First-principles data

According to r²SCAN, a (100) film of SrCuZnGe2 (thickness t ≈ 9 Å (ordered-cell indices)) has a workfunction of 3.8 eV.
According to r²SCAN, ZrCuAl (10-10) in P-62m, No. 189 (5.7-Å-thick slab) has a workfunction of 3.5 eV.
According to GGA-PBEsol, Sc4PdIn3 (110) in P4/mmm, No. 123 (9.3-Å-thick slab) has a workfunction of 3.8 eV.
According to HSE, Ir2B3 (10-10) in P63/mmc, No. 194 (10.7-Å-thick slab) has a workfunction of 5.3 eV.
According to v2-sregTM, the (001) surface of TaCo2B4 in Immm (12.4 Å film) has a workfunction of 5.1 eV.
According to HSE, PdAu3Al (110) in C2/m, No. 12 (11.4-Å-thick slab) has a workfunction of 4.7 eV.
According to DFT-LDA, the (010) surface of Mg2YAu in Cmcm (15.2 Å film) has a workfunction of 3.1 eV.
At the r2SCAN+D3(BJ)-ATM level, CaMg2Cu2 (100) in I4/mmm, No. 139 (4.2-Å-thick slab) (remark: doubtful) shows a workfunction of 3.3 eV.